1. Sb-for-Ni substitution in amorphous Ni50Ta50, mean over sites: DFT (r2SCAN) (remark: not checked against measurements; a learned potential made the glass; only 2 sites gave a value; sites were chosen for an easy hop of the host's atom) defect-pair binding energy with a neighbouring V_Ni (positive: attractive, negative: repulsive) 0.44 eV
2. Pt on Ni's site in amorphous Ni50Zr50, mean over sites: PBEsol on r2SCAN geometries (remark: not checked against measurements; a learned potential made the glass; only 2 sites gave a value; sites were chosen for an easy hop of the host's atom) defect-pair binding energy with a neighbouring V_Ni (positive: attractive, negative: repulsive) 0.05 eV, migration barrier into a neighboring Ni vacancy 0.32 eV
3. B-for-Ni substitution in amorphous Ni60Nb40, mean over sites: RPBE on r2SCAN geometries (remark: not checked against measurements; a learned potential made the glass; some hops differ from the host atom's; only 2 sites gave a value; sites were chosen for an easy hop of the host's atom) defect-pair binding energy with a neighbouring V_Ni (positive: attractive, negative: repulsive) 0.13 eV